[r2SCAN] Ba2Pd12Sn7 (P-3): number of 5p electrons per tin atom in filled states = 2.7, centre of gravity of the occupied Sn 5p states with respect to the Fermi energy = -3.17 eV
[r2SCAN+rVV10] PdIr3Se8 (C2/m): number of 4d electrons per palladium atom in filled states = 8.8, centre of gravity of the occupied Pd 4d states with respect to the Fermi energy = -3.68 eV, number of 5d electrons per iridium atom in filled states = 7.6, centre of gravity of the occupied Ir 5d states with respect to the Fermi energy = -2.73 eV, number of 4p electrons per selenium atom in filled states = 4.2, centre of gravity of the occupied Se 4p states with respect to the Fermi energy = -3.52 eV
[r2SCAN] Ga₂Pd₃Ba (P6/mmm): number of 5p electrons per barium atom in filled states = 5.9, centre of gravity of the occupied Ba 5p states with respect to the Fermi energy = -13.87 eV, number of 4d electrons per palladium atom in filled states = 9.4, centre of gravity of the occupied Pd 4d states with respect to the Fermi energy = -3.42 eV, number of 4s electrons per gallium atom in filled states = 1.3, centre of gravity of the occupied Ga 4s states with respect to the Fermi energy = -6.85 eV
[r2SCAN] Cs3Na2HgF9 (P-3m1): number of 5p electrons per cesium atom in filled states = 5.9, centre of gravity of the occupied Cs 5p states with respect to the Fermi energy = -5.02 eV, number of 5d electrons per mercury atom in filled states = 9.3, centre of gravity of the occupied Hg 5d states with respect to the Fermi energy = -6.22 eV, number of 2p electrons per fluorine atom in filled states = 5.7, centre of gravity of the occupied F 2p states with respect to the Fermi energy = -1.89 eV
[r2SCAN] GaNi₃Nb₂ (P6₃/mmc): number of 4p electrons per gallium atom in filled states = 2.6, centre of gravity of the occupied Ga 4p states with respect to the Fermi energy = -3.58 eV
[r2SCAN] Ta₂ZrN (P4/nmm): number of 4d electrons per zirconium atom in filled states = 2.6, centre of gravity of the occupied Zr 4d states with respect to the Fermi energy = -3.33 eV, number of 5d electrons per tantalum atom in filled states = 3.9, centre of gravity of the occupied Ta 5d states with respect to the Fermi energy = -1.94 eV, number of 2p electrons per nitrogen atom in filled states = 4.1, centre of gravity of the occupied N 2p states with respect to the Fermi energy = -5.37 eV
[r2SCAN+U] NbCoBa₂O₆ (I4/mmm): number of 5p electrons per barium atom in filled states = 5.9, occupied Ba 5p band centre relative to the VBM = -10.21 eV, number of 3d electrons per cobalt atom in filled states = 6.8, occupied Co 3d band centre relative to the VBM = -4.69 eV, number of 4d electrons per niobium atom in filled states = 2.6, occupied Nb 4d band centre relative to the VBM = -3.35 eV
[r2SCAN] LiLuCuAl (F-43m): number of 5d electrons per lutetium atom in filled states = 2.6, centre of gravity of the occupied Lu 5d states with respect to the Fermi energy = -2.12 eV, number of 4f electrons per lutetium atom in filled states = 14, centre of gravity of the occupied Lu 4f states with respect to the Fermi energy = -4.73 eV, number of 3d electrons per copper atom in filled states = 9.6, centre of gravity of the occupied Cu 3d states with respect to the Fermi energy = -3.44 eV
[r2SCAN] RhFe₄Ti (F-43m): number of 3d electrons per titanium atom in filled states = 2.8, centre of gravity of the occupied Ti 3d states with respect to the Fermi energy = -2.06 eV, number of 3d electrons per iron atom in filled states = 6.7, centre of gravity of the occupied Fe 3d states with respect to the Fermi energy = -2.69 eV, number of 4d electrons per rhodium atom in filled states = 8.3, centre of gravity of the occupied Rh 4d states with respect to the Fermi energy = -2.80 eV
[r2SCAN] Ga₃Sc₂ (Cmcm): number of 3d electrons per scandium atom in filled states = 1.9, centre of gravity of the occupied Sc 3d states with respect to the Fermi energy = -1.71 eV, number of 4s electrons per gallium atom in filled states = 1.0, centre of gravity of the occupied Ga 4s states with respect to the Fermi energy = -7.22 eV, number of 4p electrons per gallium atom in filled states = 2.4, centre of gravity of the occupied Ga 4p states with respect to the Fermi energy = -3.28 eV
[r2SCAN] KCe2N3 (P63/mmc): number of 2p electrons per nitrogen atom in filled states = 3.9, occupied N 2p band centre relative to the VBM = -1.27 eV
[r2SCAN] Zn₂PdMg (Pmmn): number of 4d electrons per palladium atom in filled states = 9.6, centre of gravity of the occupied Pd 4d states with respect to the Fermi energy = -3.44 eV, number of 3d electrons per zinc atom in filled states = 10, centre of gravity of the occupied Zn 3d states with respect to the Fermi energy = -7.64 eV
[r2SCAN] SnAu₆Ca₂ (P-3m1): number of 5d electrons per gold atom in filled states = 9.8, centre of gravity of the occupied Au 5d states with respect to the Fermi energy = -4.51 eV, number of 5s electrons per tin atom in filled states = 1.6, centre of gravity of the occupied Sn 5s states with respect to the Fermi energy = -7.68 eV, number of 5p electrons per tin atom in filled states = 3.2, centre of gravity of the occupied Sn 5p states with respect to the Fermi energy = -3.39 eV
[r2SCAN] diiron silicide (P4/mmm): number of 3d electrons per iron atom in filled states = 7.0, centre of gravity of the occupied Fe 3d states with respect to the Fermi energy = -2.27 eV, number of 3p electrons per silicon atom in filled states = 2.9, centre of gravity of the occupied Si 3p states with respect to the Fermi energy = -5.26 eV
[r2SCAN] IrYAs (I4₁md): number of 4d electrons per yttrium atom in filled states = 2.0, centre of gravity of the occupied Y 4d states with respect to the Fermi energy = -2.88 eV, number of 5d electrons per iridium atom in filled states = 8.1, centre of gravity of the occupied Ir 5d states with respect to the Fermi energy = -2.72 eV, number of 4s electrons per arsenic atom in filled states = 1.5, centre of gravity of the occupied As 4s states with respect to the Fermi energy = -12.10 eV
[r2SCAN+rVV10] Bi₃Au₈Ba₃ (C2/m): number of 6p electrons per bismuth atom in filled states = 3.8, centre of gravity of the occupied Bi 6p states with respect to the Fermi energy = -3.04 eV
[r2SCAN] RhCoTiHf (F-43m): number of 4d electrons per rhodium atom in filled states = 8.2, centre of gravity of the occupied Rh 4d states with respect to the Fermi energy = -3.74 eV
[r2SCAN+rVV10] CrPo2 (Pnnm): number of 3d electrons per chromium atom in filled states = 4.9, centre of gravity of the occupied Cr 3d states with respect to the Fermi energy = -2.23 eV, number of 6p electrons per polonium atom in filled states = 4.3, centre of gravity of the occupied Po 6p states with respect to the Fermi energy = -3.15 eV
[r2SCAN] RuSc (Imma): number of 3d electrons per scandium atom in filled states = 1.8, centre of gravity of the occupied Sc 3d states with respect to the Fermi energy = -2.31 eV, number of 4d electrons per ruthenium atom in filled states = 7.5, centre of gravity of the occupied Ru 4d states with respect to the Fermi energy = -2.50 eV
[r2SCAN+U] ScNiCsF₆ (Imma): number of 5p electrons per cesium atom in filled states = 6.0, occupied Cs 5p band centre relative to the VBM = -6.36 eV, number of 3d electrons per nickel atom in filled states = 8.1, occupied Ni 3d band centre relative to the VBM = -1.63 eV, number of 3d electrons per scandium atom in filled states = 1.0, occupied Sc 3d band centre relative to the VBM = -4.20 eV
[r2SCAN] InCoZr (Pmma): number of 4d electrons per zirconium atom in filled states = 3.1, centre of gravity of the occupied Zr 4d states with respect to the Fermi energy = -2.03 eV, number of 3d electrons per cobalt atom in filled states = 7.8, centre of gravity of the occupied Co 3d states with respect to the Fermi energy = -1.83 eV, number of 5s electrons per indium atom in filled states = 1.1, centre of gravity of the occupied In 5s states with respect to the Fermi energy = -6.11 eV
[r2SCAN+U+rVV10] MnCd₂CsI₈ (P-1): number of 5p electrons per iodine atom in filled states = 5.5, occupied I 5p band centre relative to the VBM = -1.55 eV
[r2SCAN] Y₁₅GdO₂₄ (C2): number of 5d electrons per gadolinium atom in filled states = 1.2, occupied Gd 5d band centre relative to the VBM = -1.99 eV, number of 4f electrons per gadolinium atom in filled states = 7.1, occupied Gd 4f band centre relative to the VBM = -1.69 eV, number of 4d electrons per yttrium atom in filled states = 1.2, occupied Y 4d band centre relative to the VBM = -1.98 eV
[r2SCAN] Ga₃In₂Y₃O₁₂ garnet: number of 4s electrons per gallium atom in filled states = 0.5, occupied Ga 4s band centre relative to the VBM = -5.13 eV, number of 4p electrons per gallium atom in filled states = 0.8, occupied Ga 4p band centre relative to the VBM = -3.03 eV, number of 2p electrons per oxygen atom in filled states = 5.0, occupied O 2p band centre relative to the VBM = -1.92 eV
[r2SCAN+rVV10] UHg₂Tl₃Se₆ (C2/m): number of 6s electrons per thallium atom in filled states = 1.9, occupied Tl 6s band centre relative to the VBM = -4.38 eV, number of 6p electrons per thallium atom in filled states = 1.0, number of 5d electrons per mercury atom in filled states = 9.9, occupied Hg 5d band centre relative to the VBM = -6.60 eV, number of 6d electrons per uranium atom in filled states = 2.6
[r2SCAN] SrPd6Sb4 (P-6m2): number of 4d electrons per palladium atom in filled states = 9.4, centre of gravity of the occupied Pd 4d states with respect to the Fermi energy = -3.29 eV, number of 5s electrons per antimony atom in filled states = 1.6, centre of gravity of the occupied Sb 5s states with respect to the Fermi energy = -10.05 eV, number of 5p electrons per antimony atom in filled states = 3.5, centre of gravity of the occupied Sb 5p states with respect to the Fermi energy = -3.85 eV
[r2SCAN] Y4Mg3In (R-3m): number of 4d electrons per yttrium atom in filled states = 2.3, centre of gravity of the occupied Y 4d states with respect to the Fermi energy = -1.21 eV, number of 5s electrons per indium atom in filled states = 1.2, centre of gravity of the occupied In 5s states with respect to the Fermi energy = -5.71 eV, number of 5p electrons per indium atom in filled states = 2.9, centre of gravity of the occupied In 5p states with respect to the Fermi energy = -1.79 eV
[r2SCAN] Zn₂Au₂Pd (R-3m): number of 4d electrons per palladium atom in filled states = 9.6, centre of gravity of the occupied Pd 4d states with respect to the Fermi energy = -2.94 eV, number of 5d electrons per gold atom in filled states = 9.8, centre of gravity of the occupied Au 5d states with respect to the Fermi energy = -4.92 eV, number of 3d electrons per zinc atom in filled states = 10, centre of gravity of the occupied Zn 3d states with respect to the Fermi energy = -7.64 eV
[r2SCAN+rVV10] TaBaCsSe₄ (P2₁/m): number of 5p electrons per cesium atom in filled states = 6.0, occupied Cs 5p band centre relative to the VBM = -7.66 eV, number of 5p electrons per barium atom in filled states = 6.0, occupied Ba 5p band centre relative to the VBM = -12.44 eV, number of 5d electrons per tantalum atom in filled states = 3.8, number of 4p electrons per selenium atom in filled states = 4.8
[r2SCAN+U] PuCaKF₆ (P-31c): number of 3p electrons per potassium atom in filled states = 6.0, occupied K 3p band centre relative to the VBM = -13.13 eV, number of 6d electrons per plutonium atom in filled states = 0.9, occupied Pu 6d band centre relative to the VBM = -5.65 eV, number of 5f electrons per plutonium atom in filled states = 5.2, occupied Pu 5f band centre relative to the VBM = -0.47 eV
[r2SCAN+rVV10] Sr2NiIrGe2 (Ibam): number of 3d electrons per nickel atom in filled states = 8.9, centre of gravity of the occupied Ni 3d states with respect to the Fermi energy = -2.07 eV, number of 5d electrons per iridium atom in filled states = 8.2, centre of gravity of the occupied Ir 5d states with respect to the Fermi energy = -3.22 eV, number of 4s electrons per germanium atom in filled states = 1.6, centre of gravity of the occupied Ge 4s states with respect to the Fermi energy = -8.87 eV
[r2SCAN] TaGdRa₂O₆ (Fm-3m): number of 2p electrons per oxygen atom in filled states = 5.1, occupied O 2p band centre relative to the VBM = -1.69 eV